Calculated properties

| crystal | symmetry | functional | result |
|---|---|---|---|
| monoclinic Rh2GeAs | P21/m | r2SCAN meta-GGA | quadrupole coupling size (As) 78.1 MHz; highest NQR line (As) 44.3 MHz |
| rhombohedral K2Cu3MgF12 | R-3m | r2SCAN meta-GGA | quadrupole coupling size (Cu) 49.1 MHz; highest NQR line (Cu) 24.7 MHz; field gradient Vzz (Mg) 0.61 ×10²¹ V/m²; field gradient's asymmetry (Mg) 0.27; quadrupole coupling size (Mg) 2.95 MHz; highest NQR line (Mg) 0.873 MHz |
| trigonal LiCdSBr | P3m1 | r2SCAN+rVV10 | quadrupole coupling size (Br) 59.5 MHz; highest NQR line (Br) 29.7 MHz |
| orthorhombic LiMgSbO4 | Imma | r2SCAN meta-GGA | quadrupole coupling size (Mg) 7.47 MHz; highest NQR line (Mg) 2.18 MHz; field gradient Vzz (Sb) -19.7 ×10²¹ V/m²; field gradient's asymmetry (Sb) 0.51; quadrupole coupling size (Sb) 259 MHz; highest NQR line (Sb) 74.3 MHz |
| hexagonal Ge2Sb2Te5 | P-3m1 | r2SCAN+rVV10 | quadrupole coupling size (Sb) 7.58 MHz; highest NQR line (Sb) 2.27 MHz |
| monoclinic HfZrFeSi2 | C2/m | r2SCAN meta-GGA | quadrupole coupling size (Zr) 12.9 MHz; highest NQR line (Zr) 3.58 MHz; field gradient Vzz (Fe) 2.74 ×10²¹ V/m²; field gradient's asymmetry (Fe) 0.61 |
| CaTiRuO6 | P-3 | r2SCAN meta-GGA | quadrupole coupling size (Ru) 20.0 MHz; highest NQR line (Ru) 6.01 MHz |
| LaBiO3 | P21/c | r2SCAN meta-GGA | quadrupole coupling size (Bi) 476 MHz; highest NQR line (Bi) 79.0 MHz |